| formula | space group | case | theory | remark | result |
|---|---|---|---|---|---|
| ZrNiCuAl | P-3m1 | - | BEEF-vdW | - | density of states within about 0.4 eV of the Fermi level 0.573 states/eV per atom |
| Y3PSb2 | I4/mmm | (100) surface, 6.3 Å film | WC | - | density of states within about 0.2 eV of the Fermi level 0.497 states/eV per atom |
| MoCrAs2P2 | Cm | - | DFT (LDA) | doubtful: it includes the strain energy of another functional's geometry | formation energy -0.4 eV per atom |
| Ta2MoAlN2 | P21/m | - | DFT-HSE06 | - | density of states within about 0.4 eV of the Fermi level 0.297 states/eV per atom |
| orthorhombic ZnSiN2 | Pna21 | Fe substituting for Si, 25% Fe | DFT-HSE06 | - | calculated widest gap near the Fermi level 1.713 eV; calculated gap between filled and empty levels 0.000 eV; net spin moment of the cell 4 μB; largest spin moment on one atom 3.668 μB |
| Y2HfO5 | Cmcm | (001) facet, d_slab = 16.1 Å | vdW-DF-C09 | - | ionization potential 4.3 eV |
| RhZnSb | F-43m | neutral Rh vacancy, 24-atom cell, from the pure elements | DFT-PBEsol | - | formation energy 1.1 eV |
| B2 ruthenium aluminide | Pm-3m | Be substitutional on Al, 6.25% Be substitution | DFT-r2SCAN | - | lattice constant a 2.972 Å; mean distance from the doped site to its 8 nearest neighbours 2.519 Å; change in volume per atom -1.046 % |
| VRuIr6 | P4/mmm | - | vdW-DF-cx | - | density of states within about 0.4 eV of the Fermi level 0.936 states/eV per atom |
| CaCoNi2Ga4 | R-3m | (11-20) facet, d_slab = 6.0 Å | HSE12s | doubtful: it includes the strain energy of another functional's geometry | surface energy 1.3 J/m² |
| AgCu2VSe4 | P-42m | neutral antisite Ag on the Cu sublattice, 32-atom host supercell, chemical potentials taken from the elemental phases | DFT-r2SCAN | - | formation energy 0.6 eV |
| MoRh6Ga | P4/mmm | - | DFT-HSE06 | - | bulk modulus 277 GPa |
| Fe2ZrO5 | Cmcm | neutral O monovacancy (next to 2 Fe and 1 Zr), 48-site supercell | DFT-r2SCAN | - | mean outward shift of the defect site's first shell of neighbours 0.235 Å; largest shift of a host atom 0.326 Å |
| CdSe | Pmmn | P substituting for Se (site 1 of 2), 1 in 12 | DFT-r2SCAN | - | substitution energy 2.2 eV |
| reidite (zirconium silicate) | I4_1/a | Br substitutional on O, 1/16 substitution | AM05 | - | net spin moment of the cell 1 μB; largest spin moment on one atom 0.536 μB |
| La2Au4Ga3Si | C222 | In substitutional on Au (site 1 of 3), 1/12 substitution | DFT-r2SCAN | - | lattice constant a 6.298 Å; lattice constant b 6.301 Å; lattice constant c 10.44 Å; mean distance from the doped site to its 4 nearest neighbours 2.751 Å; change in volume per atom 0.713 % |